## an N vacancy near the interface of Si2N2O on Si(001), 2.4 Å into the amorphous Si2N2O from interface 1, at a site bonded to 3 Si, Fermi level at the VBM of Si, against N2 molecules
r2SCAN meta-GGA results
remark: one site in one model; the defect moves or rebonds away from this site; not checked against measurements
formation energy (charge +1): 2.87 eV